Simulation summary

Task: estimate the DD-PBE0 on HSE06 geometries result for Ti on Hf's site next to interstitial O in monoclinic HfO2 (P21/c) (charge -1, spin 1/2, about C1 symmetry, nucleus: Hf with 8 O at 2.05 to 2.33 Å, 2.12 Å from the atom with the most spin) (remark: this charge is never the stable one).
Answer: net spin on the atom (in its Voronoi cell) -0.015 electrons